gaseous ReH4, name: rhenium tetrahydride by ωB97M-V//ωB97X-D3(BJ) → Re 5d share of the extra electron's orbital in the relaxed anion 50 %, H 1s share of the extra electron's orbital in the relaxed anion 45 %, share of the extra electron's orbital in the relaxed anion that lies outside the free atoms' occupied shells 5 %, root-mean-square radius of the extra electron's orbital in the relaxed anion 1.7 Å
unsupported 8-cation-layer HfO2 (011) slab cleaved from the monoclinic P21/c phase, NH3 coverage of 3 per 37 Å² on each side by r²SCAN+rVV10 (remark: not checked against measurements; sensitive to the arrangement of H) → mean cation Bader charge in cation layer 1 (counted from the face with the higher vacuum level) 2.62 e, mean cation Bader charge in cation layer 2 (counted from the face with the higher vacuum level) 2.64 e, mean cation Bader charge in cation layer 3 (counted from the face with the higher vacuum level) 2.65 e, mean cation Bader charge in cation layer 4 (counted from the face with the higher vacuum level) 2.65 e, mean cation Bader charge in cation layer 5 (counted from the face with the higher vacuum level) 2.65 e, mean cation Bader charge in cation layer 6 (counted from the face with the higher vacuum level) 2.65 e
reaction Ni(Me-amd)2(g) + 2 Al(CH3)3(g) → Ni(s) + 2 Al(Me-amd)(CH3)2(g) + 1/3 C2H2(g) + 4/3 CH4(g), Me-amd: N,N'-dimethylacetamidinate by RPBE//rev-vdW-DF2 (remark: this method missed its lab check, putting depositions too far uphill) → electronic reaction energy -3.51 eV, reaction free energy with each gas at 1 bar (200 °C) -3.69 eV, reaction free energy with each gas at 1 bar (300 °C) -3.74 eV, reaction free energy with each gas at 1 bar (400 °C) -3.78 eV
amorphous Al2O3 layer contacted on both sides by Mo(110), mean line of the regular O atoms 3 to 5.5 Å from the metal in the amorphous Al2O3 in a stack by PBEsol ΔSCF on r²SCAN geometries (remark: one small model of the interface; the stack has a lower, rebuilt form; the oxide's binding energies are probably too high) → core-level O 1s binding energy (from the Fermi level, calibrated to one measured line) 531.56 eV
loss of one H atom from adsorbed SiH2I2 to the surface, forming SiHI2* and H*, on Si-terminated NiSi2(111) by r²SCAN+rVV10//rev-vdW-DF2 (remark: the same calculation in rev-vdW-DF2 missed its lab check) → activation barrier from the adsorbed reactant 0.77 eV, energy of the transition state relative to the gas-phase reactant 0.23 eV
gas-phase reaction MoI3 → MoI2 + I by a collision-limit estimate on r²SCAN-D4//PBE0-D3(BJ) (remark: not checked against measurements) → log10 of an upper bound on the high-pressure rate constant in s⁻¹ (200 °C) -11.3, log10 of an upper bound on the high-pressure rate constant in s⁻¹ (300 °C) -6.3, log10 of an upper bound on the high-pressure rate constant in s⁻¹ (400 °C) -2.9
dissociation of IrOBr2 into IrBr2 and O in the gas phase by B2GP-PLYP-D3(BJ)//ωB97X-D3(BJ) (remark: not checked against measurements) → bond dissociation energy at 0 K 4.68 eV
amorphous InGaZnO4 of low density (5.24 g/cm³), Ga atom (bonded to 4 O; 3.38 Å from the defect) at an O vacancy holding two H (charge 0; as two H on metals; the missing O was bonded to 2 In and 2 Zn; nearest metals Zn at 2.1 Å, In at 2.2 Å, Zn at 2.6 Å, In at 3.2 Å and Ga at 3.4 Å) by r2SCAN meta-GGA (remark: not checked against measurements; a learned potential made the glass; includes a lasting rearrangement of the glass; with the core hole its sign may differ) → initial-state Ga 1s binding-energy shift (relative to its element's mean in the defect-free film) 0.22 eV, initial-state Ga 1s binding-energy shift (relative to the same atom without the defect) -0.14 eV
CH3CHO adsorbed on the Rh(111) surface by rev-vdW-DF2 (remark: this method missed its lab check on binding energies; some starts fell apart, so it may be short-lived) → harmonic free energy of adsorption at 10 Pa (200 °C) 0.36 eV, harmonic free energy of adsorption at 10 Pa (300 °C) 0.63 eV, harmonic free energy of adsorption at 10 Pa (400 °C) 0.90 eV
the reaction MoOBr3* → MoBr3* + O* on Mo/Si-terminated tetragonal MoSi2(110) by RPBE//rev-vdW-DF2 (remark: this method puts whole depositions too far uphill) → reaction energy (each species adsorbed separately) 0.29 eV
isolated neutral Si–Cl diatomic system, lowest-energy electronic solution found, vs. two non-interacting atoms by scalar-relativistic LDA (remark: not checked against measurements) → interaction energy (0.9 Å apart) 99.33 eV, interaction energy (1 Å apart) 66.50 eV, interaction energy (1.1 Å apart) 42.48 eV, interaction energy (1.2 Å apart) 25.45 eV, interaction energy (1.3 Å apart) 13.92 eV, interaction energy (1.4 Å apart) 6.363 eV
β-Si3N4 (0001) with surface densities of 6.0 nm⁻² for NH2 and 6.0 nm⁻² for NH, surface N atom (bonded to 2 Si, and to Si of the adsorbate; 1.4 Å below the adsorbate-free surface's top heavy atom) beside the adsorbed product of the step N-H* + N-Si(SiCl3)Cl2* → (N)2Si(SiCl3)Cl* + HCl (earlier: Si2Cl6 binds at N-H and loses Cl as HCl; SiCl3 = trichlorosilyl), coverage 0.67 × 10¹⁴ cm⁻² by r²SCAN+rVV10 (remark: the product may have lower forms) → shortest bond length N-Si 1.73 Å, longest bond length N-Si 1.76 Å, bond length N-Si (to the adsorbate) 1.73 Å
hydroxylated hexagonal La2O3(0001) surface at a coverage of 10.0 OH nm⁻², C atom (in C6H18HfN3; bonded to 3 H and N; one of 6 alike) of the adsorbed product of the step O-H* + Hf(NMe2)4 → O-Hf(NMe2)3* + HNMe2, coverage 0.83 × 10¹⁴ cm⁻² by r²SCAN+rVV10 (remark: one of several forms of this termination; the surface is metastable, as it has a lower form; the product may have lower forms) → shortest bond length C-H 1.09 Å, longest bond length C-H 1.11 Å, bond length C-N 1.45 Å, height above the adsorbate-free surface's top heavy atom 2.2 Å
gas-phase dissociative ionization e⁻ + CuCp(N2) → CuCp + N2⁺ + 2 e⁻ by ωB97M-V//ωB97X-D3(BJ) (remark: not checked against measurements) → thermochemical threshold energy at 0 K 16.88 eV
reaction HF + Si(NH2)3(N(SiH3)2) → SiF(NH2)3 + SiH3(NHSiH3) in aqueous solution, non-ionized species at 1 mol·L⁻¹ in pure water, solvent not modeled explicitly by ωB97M-V/SMD//B3LYP-D4 (remark: checked against only a few measurements; the continuum hydrates HF too weakly) → Gibbs energy of reaction at 25 °C -86.0 kJ/mol, electronic energy of reaction -65.7 kJ/mol
an isolated pair of neutral O and Ta atoms, lowest electronic state found, relative to the separate atoms by scalar-relativistic Hartree-Fock (remark: not checked against measurements; lacks spin-orbit coupling, which matters here) → interaction energy (1.4 Å apart) -0.274 eV, interaction energy (1.5 Å apart) -2.781 eV
wurtzite Al0.67Sc0.33N with Ca on 4.17% of the cation sites and Si on 4.17% of the cation sites, stress-free, one quasi-random Al28Sc16Si2Ca2N48 cell by r²SCAN+rVV10 → effective coordination number of Ca 4.0, mean bond length of Ca 2.245 Å, effective coordination number of N 3.7, mean bond length of N 1.944 Å
amorphous SiO2 of ordinary density, built by bond switching, one N2 molecule, at one cell's bottleneck, in a ring of 7 Si and 7 O atoms, centred 2.38 Å from the nearest atom of the undisturbed glass, closest contact N to O 2.55 Å by r²SCAN+rVV10 (remark: the glass is a bond-switching model) → length of the hop over the barrier 6.5 Å, largest net move of an atom of the glass in the hop over the barrier 0.2 Å, barrier of that single hop from its shallower side (at coarser settings) 0.55 eV, barrier of that single hop from its deeper side (at coarser settings) 0.84 eV
Al5Mo (space group R-3c), 0.2 at.% excess Al by PBEsol + transition-state theory with r²SCAN vibrations (remark: the same calculation in r2SCAN missed its lab check on diffusion in compounds; a lower path may exist) → Arrhenius activation energy at 300 °C of the net-transport (not tracer) diffusivity of Al (along c) 1.69 eV, log10 of the net-transport (not tracer) diffusivity of Al in cm²/s at 100 °C (along c) -24.1, log10 of the net-transport (not tracer) diffusivity of Al in cm²/s at 300 °C (along c) -16.2, log10 of the net-transport (not tracer) diffusivity of Al in cm²/s at 400 °C (along c) -13.9
Au (space group Fm-3m), sheared along [-1-12] on (111), cell otherwise free to relax by r2SCAN meta-GGA (remark: past the first instability in r2SCAN) → shortest Au-Au distance (among the unstrained crystal's neighbours, at the highest stress) 2.81 Å, longest Au-Au distance (among the unstrained crystal's neighbours, at the highest stress) 3.12 Å
TiN(100) (clean surface), reaction [CH3O]* + Hf(NMe2)4 → NMe2* + [CH3O]Hf(NMe2)3 (Hf(NMe2)4 = tetrakis(dimethylamido)hafnium) at a full inhibitor layer of trimethoxy(propyl)silane (bound by Si(nPr)(OMe)3 → SiC5H13O2* + CH3O*; 1.7 per nm²), less one molecule per cell,, 1.78 nm² periodic slab, gas held at 10 Pa by transition-state theory on r²SCAN+rVV10 (remark: not checked against measurements; from a constrained structure, not a true saddle; its electronic state is in doubt; the constraint may raise the top; the products lie above the transition state; with estimated vibrations) → Arrhenius activation energy of the reaction from the adsorbed state (250 °C) 0.23 eV, log10 of the prefactor of the reaction from the adsorbed state in s⁻¹ (250 °C) 7.8, log10 of the rate constant of the reaction from the adsorbed state in s⁻¹ (250 °C) 5.6, log10 of the reaction probability per collision (250 °C) -4.0
I⁻ formation from gaseous BClI by electron-induced ion-pair dissociation, leaving BCl⁺ by CCSD(T)//ωB97X-D3(BJ) (remark: not checked against measurements) → thermochemical threshold energy at 0 K 8.75 eV
amorphous In-Ga-Zn oxide (In:Ga:Zn = 1:3:2), Ga atom (neighbours O at 1.80, 1.84, 1.86 and 1.89 Å; nearest metal Ga at 2.84 Å), defect-free, quenched sample 3 by LAK ΔSCF on r²SCAN geometries (remark: not checked against measurements; a learned potential made the glass) → core-level Ga 2p binding-energy shift (relative to its element's mean in the defect-free film) 0.11 eV
clean W(110), MoOF4 adsorbed on a full inhibitor layer of (dimethylamino)trimethylsilane (bound by SiMe3(NMe2) → SiC5H14N* + ½ H2; 2.0 per nm²), 1.48 nm² supercell by optB88-vdW//r²SCAN+rVV10 (remark: not checked against measurements) → molecular adsorption energy (negative if bound) -1.66 eV